Simulation summary

r²SCAN+rVV10 predicts that Pca2₁ ZrO2 with 6.25% Ce on the cation sites (ε_xx = ε_yy = 0% referred to the polar phase's (001) plane, this phase's own lowest-energy orientation, one SQS realization, Zr30Ce2O64) (remark: not checked against measurements) has a shortest edge of the pseudocubic cell of 5.088 Å, a middle edge of the pseudocubic cell of 5.111 Å and a longest edge of the pseudocubic cell of 5.289 Å. PBEsol predicts that antipolar orthorhombic Pbca Hf0.5Zr0.5O2 with a lanthanum cation fraction of 6.25% and a compensating oxygen-vacancy concentration of 1.56% of O sites (ε_xx = ε_yy = +2% referred to the polar phase's (001) plane, this phase's own lowest-energy orientation, one SQS realization, Hf15Zr15La2O63) (remark: not checked against measurements) has a shortest edge of the pseudocubic cell of 4.961 Å, a middle edge of the pseudocubic cell of 5.161 Å and a longest edge of the pseudocubic cell of 5.377 Å. HSE06 gives tetragonal P42/nmc Hf0.25Zr0.75O2 (unstressed, disorder represented by a single Zr24Hf8O64 quasirandom cell) a shortest edge of the pseudocubic cell of 5.070 Å, a middle edge of the pseudocubic cell of 5.070 Å and a longest edge of the pseudocubic cell of 5.197 Å. LDA predicts that the tetragonal (P42/nmc) phase of HfO2 doped with Yb on 12.5% of cation sites, with 3.12% of the O sites vacant for charge compensation (unstressed, disorder represented by a single Hf28Yb4O62 quasirandom cell) (remark: not checked against measurements; the tetragonal cell is distorted, and is tetragonal only on average) has a shortest edge of the pseudocubic cell of 5.041 Å, a middle edge of the pseudocubic cell of 5.051 Å and a longest edge of the pseudocubic cell of 5.060 Å. LDA gives polar orthorhombic (Pca21) HfO2 with Ca on 3.12% of the cation sites and compensating vacancies on 1.56% of the O sites (ε_xx = ε_yy = -2% referred to the polar phase's (111) plane, this phase's own lowest-energy orientation, one SQS realization, Hf31CaO63) (remark: not checked against measurements) a shortest edge of the pseudocubic cell of 4.949 Å, a middle edge of the pseudocubic cell of 4.986 Å and a longest edge of the pseudocubic cell of 5.141 Å. LDA gives the tetragonal (P42/nmc) phase of Hf0.5Zr0.5O2 doped with La on 12.5% of cation sites, with 3.12% of the O sites vacant for charge compensation (ε_xx = ε_yy = +2% referred to the polar phase's (111) plane, this phase's own lowest-energy orientation, one SQS realization, Hf14Zr14La4O62) (remark: not checked against measurements; the tetragonal cell is distorted, and is tetragonal only on average) a shortest edge of the pseudocubic cell of 5.150 Å, a middle edge of the pseudocubic cell of 5.152 Å and a longest edge of the pseudocubic cell of 5.155 Å. LDA predicts that monoclinic P21/c ZrO2 with 3.12% cation-site Sr doping and 1.56% of O sites vacant for charge compensation (ε_xx = ε_yy = -3% referred to the polar phase's (001) plane, this phase's own lowest-energy orientation, one SQS realization, Zr31SrO63) (remark: not checked against measurements) has a shortest edge of the pseudocubic cell of 4.871 Å, a middle edge of the pseudocubic cell of 5.066 Å and a longest edge of the pseudocubic cell of 5.372 Å. PBEsol gives monoclinic HfO2, space group P21/c, with Si substituted on 6.25% of the cation sublattice (ε_xx = ε_yy = 0% referred to the polar phase's (001) plane, this phase's own lowest-energy orientation, one SQS realization, Hf30Si2O64) (remark: not checked against measurements) a shortest edge of the pseudocubic cell of 4.988 Å, a middle edge of the pseudocubic cell of 5.165 Å and a longest edge of the pseudocubic cell of 5.265 Å. r²SCAN+rVV10 gives the tetragonal (P42/nmc) phase of Hf0.5Zr0.5O2 doped with Gd on 6.25% of cation sites, with 1.56% of the O sites vacant for charge compensation (ε_xx = ε_yy = -2% referred to the polar phase's (111) plane, this phase's own lowest-energy orientation, one SQS realization, Hf15Zr15Gd2O63) (remark: not checked against measurements; the tetragonal cell is distorted, and is tetragonal only on average) a shortest edge of the pseudocubic cell of 5.091 Å, a middle edge of the pseudocubic cell of 5.116 Å and a longest edge of the pseudocubic cell of 5.207 Å. PBEsol gives tetragonal P42/nmc HfO2 (in-plane lattice fixed to the polar phase's (101) plane at +1% biaxial strain, most stable orientation of this phase) (remark: not checked against measurements) a shortest edge of the pseudocubic cell of 5.046 Å, a middle edge of the pseudocubic cell of 5.068 Å and a longest edge of the pseudocubic cell of 5.179 Å. r2SCAN gives In/Ta co-substituted HfO2 (monoclinic, P21/c) with cation fractions of 6.25% and 6.25%, respectively (unstressed, disorder represented by a single Hf28In2Ta2O64 quasirandom cell) (remark: not checked against measurements) a shortest edge of the pseudocubic cell of 5.111 Å, a middle edge of the pseudocubic cell of 5.177 Å and a longest edge of the pseudocubic cell of 5.295 Å. LDA gives polar orthorhombic (Pca21) Hf0.5Zr0.5O2 with Ca on 3.12% of the cation sites and compensating vacancies on 1.56% of the O sites (ε_xx = ε_yy = +1% referred to the polar phase's (111) plane, this phase's own lowest-energy orientation, one SQS realization, Zr16Hf15CaO63) (remark: not checked against measurements) a shortest edge of the pseudocubic cell of 5.026 Å, a middle edge of the pseudocubic cell of 5.049 Å and a longest edge of the pseudocubic cell of 5.218 Å. HSE06 gives monoclinic P21/c Hf0.5Zr0.5O2 with 9.38% cation-site Co doping and 4.69% of O sites vacant for charge compensation (unstressed, disorder represented by a single Zr15Hf14Co3O61 quasirandom cell) (remark: not checked against measurements) a shortest edge of the pseudocubic cell of 5.144 Å, a middle edge of the pseudocubic cell of 5.145 Å and a longest edge of the pseudocubic cell of 5.299 Å. r²SCAN+rVV10 gives the antipolar Pbca phase of HfO2 with 6.25% of the cations replaced by Y, another 3.12% by Ti and 1.56% of the O atoms removed for charge compensation (unstressed, disorder represented by a single Hf29Y2TiO63 quasirandom cell) (remark: not checked against measurements) a shortest edge of the pseudocubic cell of 5.019 Å, a middle edge of the pseudocubic cell of 5.052 Å and a longest edge of the pseudocubic cell of 5.229 Å. LDA gives Al,Ga-codoped m-ZrO2 (P21/c), 6.25% Al and 6.25% Ga per cation site, compensating V_O on 3.12% of O sites (unstressed, disorder represented by a single Zr28Al2Ga2O62 quasirandom cell) (remark: not checked against measurements) a shortest edge of the pseudocubic cell of 5.061 Å, a middle edge of the pseudocubic cell of 5.118 Å and a longest edge of the pseudocubic cell of 5.242 Å. r2SCAN gives antipolar Pbca-ZrO2 with 6.25% of the host cations replaced by aluminum and 6.25% by tantalum (unstressed, disorder represented by a single Zr28Al2Ta2O64 quasirandom cell) (remark: not checked against measurements) a shortest edge of the pseudocubic cell of 5.008 Å, a middle edge of the pseudocubic cell of 5.074 Å and a longest edge of the pseudocubic cell of 5.235 Å. LDA predicts that the tetragonal (P42/nmc) phase of HfO2 doped with Sr on 3.12% of cation sites, with 1.56% of the O sites vacant for charge compensation (ε_xx = ε_yy = +2% referred to the polar phase's (111) plane, this phase's own lowest-energy orientation, one SQS realization, Hf31SrO63) (remark: not checked against measurements; the tetragonal cell is distorted, and is tetragonal only on average) has a shortest edge of the pseudocubic cell of 5.040 Å, a middle edge of the pseudocubic cell of 5.055 Å and a longest edge of the pseudocubic cell of 5.160 Å. r²SCAN+rVV10 gives t-phase ZrO2 (space group P42/nmc) with 6.25 cation% Ge (ε_xx = ε_yy = -1% referred to the polar phase's (001) plane, this phase's own lowest-energy orientation, one SQS realization, Zr30Ge2O64) (remark: not checked against measurements) a shortest edge of the pseudocubic cell of 4.992 Å, a middle edge of the pseudocubic cell of 5.092 Å and a longest edge of the pseudocubic cell of 5.243 Å.